Crystal & Space group & Method & Lowest optical phonon frequency at Γ (imaginary shown as negative) [cm-1] \\
\hline
SrMgS₂O₈ & R3̄, rhombohedral & r2SCAN & 102.7 \\
CdTa₃B₈ & P6/mmm, hexagonal & PBEsol & -66.29 \\